First-principles data

Q: What does TASK give for complex of one oxygen vacancy and 2 hydrogen atoms near the a-Al2O3/a-InGaZnO4 interface (within non-crystalline Al2O3, 2.0 Å from interface no. 2) (remark: one site in one model; shallow levels aren't counted; the passivant doesn't stay bonded at the defect; includes a wider rearrangement of the stack; its depth differs with its charge)?
A: The stable charge with the Fermi level at the VBM of amorphous InGaZnO4 is 4 e and the stable charge with the Fermi level at the CBM of amorphous InGaZnO4 is 2 e.

Q: What does TASK give for an O vacancy plus 2 H near the a-SiO2/a-InGaZnO4 heterointerface, model 2 (within non-crystalline InGaZnO4, 2.3 Å from interface no. 1) (remark: one site in one model; shallow levels aren't counted; the passivant doesn't stay bonded at the defect; the defect moves or rebonds away from this site; its depth differs with its charge)?
A: The stable charge with the Fermi level at the VBM of amorphous InGaZnO4 is 4 e and the stable charge with the Fermi level at the CBM of amorphous InGaZnO4 is 0.00 e.